Computed values

intermetallic NbRu2Mo5 (I4/mmm) by r2SCAN meta-GGA => calculated bandgap energy 0.00 eV
Mg4ZnO5 (magnesium zinc oxide) (I4/mmm), P = 6 GPa by HSE06 hybrid DFT => calculated bandgap energy 4.86 eV